At the DFT (r2SCAN) level, ScFeAl₅ (P4/mmm) (remark: doubtful: the average over energy may be far from the value at the Fermi level itself, and can even change the other way) shows a density of states within about 0.4 eV of the Fermi level of 0.411 states/eV per atom.
At the hybrid DFT (HSE06) level, Ti substituting for Zr in Zr2IrCo (P4/mmm) (1 in 16) (remark: not the ground state) shows a density of states within about 0.4 eV of the Fermi level of 0.393 states/eV per atom, a spin polarisation near the Fermi level of 45.12 %, a net spin moment of the cell of 14.99 μB and a largest spin moment on one atom of 1.897 μB.
According to DFT (PBEsol), fluorine on the oxygen site in alpha-Ti₂O₃ (F doping level: 4.17%) has a density of states within about 0.4 eV of the Fermi level of 0.599 states/eV per atom.
At the DFT (LDA) level, silicon on the gallium site in MgGa (P6̄m2) (1 out of 18) (remark: doubtful) shows a density of states within about 0.4 eV of the Fermi level of 0.341 states/eV per atom.
At the DFT (PBEsol) level, a neutral Cu vacancy in NbRhCu4 (F-43m) (24-atom cell) shows a density of states within about 0.4 eV of the Fermi level of 0.443 states/eV per atom.
According to DFT (PBEsol), platinum on the nickel site in NiSe₂ (I4₁/amd) (1 out of 8) has a density of states within about 0.4 eV of the Fermi level of 0.479 states/eV per atom.
At the DFT (PBEsol) level, gold on the platinum site in PtPdSn₄ (P4/mmm) (1 out of 4) shows a density of states within about 0.4 eV of the Fermi level of 0.398 states/eV per atom.
At the DFT (r2SCAN) level, Sc₃Pt₂Au (P4/mmm) (remark: doubtful: the average over energy may be far from the value at the Fermi level itself, and can even change the other way) shows a density of states within about 0.4 eV of the Fermi level of 0.588 states/eV per atom.
At the DFT (r2SCAN) level, neutral oxygen in an interstitial position in RuRh₃Al₄ (Pmmm) (supercell size: 32 atoms) shows a density of states within about 0.4 eV of the Fermi level of 0.254 states/eV per atom.
At the MS-PBEl level, Mn substituting for Mo in Ti2MoPd (P4/mmm) (1 in 8) shows a density of states within about 0.4 eV of the Fermi level of 0.703 states/eV per atom.
At the DFT (LDA) level, the neutral aluminum vacancy in UPd₂Al₃ (P6/mmm) (supercell size: 36 atoms) (remark: not the ground state) shows a density of states within about 0.4 eV of the Fermi level of 1.458 states/eV per atom, a spin polarisation near the Fermi level of 58.35 %, a net spin moment of the cell of 11.52 μB and a largest spin moment on one atom of 1.793 μB.
According to DFT (r2SCAN), gold on the palladium site in PdNb₂S₄Se₂ (C2/m) (1 out of 5) has a density of states within about 0.4 eV of the Fermi level of 0.181 states/eV per atom.
At the DFT (LDA) level, lithium on the cobalt site in TiCoSi (P6̄2m) (1 out of 9) shows a density of states within about 0.4 eV of the Fermi level of 0.729 states/eV per atom.
At the MVS level, BaMg2Ag4Zn (R-3m) shows a density of states within about 0.4 eV of the Fermi level of 0.433 states/eV per atom.
According to optB86b-vdW, a neutral copper-on-aluminum antisite defect (14-fold site) in IrCuAl₂ (Cmme) (supercell size: 32 atoms) has a density of states within about 0.4 eV of the Fermi level of 0.189 states/eV per atom.
According to DFT (r2SCAN), niobium on the tantalum site in theta-TaN (Nb doping level: 25%) has a density of states within about 0.4 eV of the Fermi level of 0.053 states/eV per atom.
At the SOGGA level, CaGa3Al (I4mm) shows a density of states within about 0.4 eV of the Fermi level of 0.261 states/eV per atom.
According to r²SCAN+rVV10, the neutral molybdenum vacancy (14-fold site) in Mo₄Cr₃ (P6/mmm) (supercell size: 28 atoms) has a density of states within about 0.4 eV of the Fermi level of 0.904 states/eV per atom.
At the BEEF-vdW level, CdSnBi₂ (I4̄2d) shows a density of states within about 0.4 eV of the Fermi level of 0.171 states/eV per atom.
At the rev-vdW-DF2 level, RuIrCu₂Al₈ (P422) shows a density of states within about 0.4 eV of the Fermi level of 0.437 states/eV per atom.
At the vdW-DF2 level, Ta4FeP (P4/mcc) shows a density of states within about 0.4 eV of the Fermi level of 0.841 states/eV per atom.
According to hybrid DFT (HSE06), zirconium on the hafnium site (site 1 of 2) in CaHf₃N₄ (P6₃/mmc) (Zr doping level: 5.56%) has a density of states within about 0.4 eV of the Fermi level of 0.194 states/eV per atom.
At the r²SCAN+D4 level, gallium on the zinc site (site 1 of 3) in YbZn₁₁ (I4₁/amd) (1 out of 22) shows a density of states within about 0.4 eV of the Fermi level of 0.771 states/eV per atom.
According to DFT (r2SCAN), the neutral aluminum vacancy (next to 8 Al, 3 Mo and 1 Ta) in TaNbMoAl₉ (Cm) (supercell size: 36 atoms) has a density of states within about 0.4 eV of the Fermi level of 0.195 states/eV per atom, a net spin moment of the cell of 0.000 μB and a largest spin moment on one atom of 0.000 μB.
At the DFT (PBEsol) level, a neutral Pt vacancy (next to 2 Co, 6 Ni and 4 Pt) in CoPt6Ni5 (P4/mmm) (48-atom cell) shows a density of states within about 0.4 eV of the Fermi level of 1.432 states/eV per atom, a spin polarisation near the Fermi level of -41.23 %, a net spin moment of the cell of 30.29 μB and a largest spin moment on one atom of 2.017 μB.
According to v2-sregTM, Zr₂InGa₂ (P4/mbm) has a density of states within about 0.4 eV of the Fermi level of 0.476 states/eV per atom.
According to HSE03, Fe₂Co₂Al₇ (C2/m) has a density of states within about 0.4 eV of the Fermi level of 0.179 states/eV per atom, a spin polarisation near the Fermi level of 6.95 % and a largest spin moment on one atom of 2.437 μB.
At the r²SCAN+rVV10 level, Zr substituting for Nb in NbFeNi2 (I4/mmm) (1 in 9) shows a density of states within about 0.4 eV of the Fermi level of 0.632 states/eV per atom, a spin polarisation near the Fermi level of -40.66 %, a net spin moment of the cell of 20.31 μB and a largest spin moment on one atom of 2.547 μB.
According to TPSS, nickel on the copper site (site 3 of 5) in RhPt₃Cu₁₂ (P4/mmm) (Ni doping level: 8.33%) has a density of states within about 0.4 eV of the Fermi level of 0.755 states/eV per atom.
According to DFT (LDA), a neutral magnesium-on-silicon antisite defect in MgLaCu₂Si₂ (C2/m) (supercell size: 24 atoms) has a density of states within about 0.4 eV of the Fermi level of 0.328 states/eV per atom.
According to hybrid DFT (HSE06), the neutral oxygen vacancy (site 1 of 2) in WPO₄F (C2/c) (supercell size: 28 atoms) has a density of states within about 0.4 eV of the Fermi level of 0.159 states/eV per atom.
According to DFT (r2SCAN), Ca₂PdZn₃Al₄ (P4̄m2) has a density of states within about 0.4 eV of the Fermi level of 0.429 states/eV per atom.